DFT results

Q: What does an optimally tuned hybrid (PBE-based, with a spin-orbit correction) give for baddeleyite-type NbON (P21/c)?
A: The theoretical excess of the least direct gap over the band gap, by the optimally tuned hybrid is 0.12 eV.

Task: estimate the PBEsol, with the gap widened to HSE06's result for ZnTe (F-43m) (carriers: both).
Answer: electronic permittivity with the gap widened to HSE06's 7.6 and static permittivity with the gap widened to HSE06's 10.4

Task: estimate the DFT (r2SCAN) result for hexagonal Y3SnN2 (P63/mmc).
Answer: energy of formation -1.54 eV per atom

Q: What does hybrid DFT (HSE06) give for orthorhombic BaAu2GeSe4 (C2221) (carriers: electrons)?
A: The least vertical distance from the electrons' band to the next, near its edge, in HSE06, up to 5 eV is 0.52 eV.

Task: estimate the DFT (r2SCAN) result for cubic Sc6ZrS8 (Fm-3m).
Answer: phonon-limited resistivity at 300 K along the best direction in r2SCAN, with any correction for spin-orbit coupling 59.10 μΩ cm

Task: estimate the r2SCAN+rVV10 result for orthorhombic ordered CdSe0.2S0.8 (Cmc21).
Answer: shear modulus 15 GPa and Young's modulus 43 GPa

Q: What does DFT (r2SCAN) give for the (110) surface of Nb3C (Pmmn)?
A: The surface energy is 2.76 J/m².

Q: What does r2SCAN+rVV10 give for trigonal SrZn2P2 (P-3m1)?
A: The density is 4.60 g/cm³, the energy above competing phases is -99 meV/atom and the cohesive energy is 3.32 eV/atom.

Task: estimate the r2SCAN+rVV10 result for orthorhombic CdAlSbS (Pmn21).
Answer: shear modulus 24 GPa and Young's modulus 62 GPa

Q: What does DFT (r2SCAN) give for orthorhombic Co3Pt5 (Cmmm)?
A: The energy of formation is -0.13 eV per atom.

Q: What does Boltzmann equation in r2SCAN+U+rVV10 give for rhombohedral TiGeO3 (R-3)?
A: The share of the lattice thermal conductivity that is tunnelling between modes at 300 K by the Boltzmann equation in r2SCAN+U is 3.32 %, the mean width of the phonons, as a share of their frequency, at 300 K by the Boltzmann equation in r2SCAN+U is 3.27 % and the mean lattice thermal conductivity at 300 K by the Boltzmann equation in r2SCAN+U is 11.95 W/(m K).

Task: estimate the a photodiode's simulation (drift-diffusion, with HSE06's gap and AMSET on r2SCAN's bands) result for scheelite-type BaWO4 (I41/a).
Answer: bandwidth-efficiency product 0.00 GHz and quantum efficiency at 355 nm 0.00 %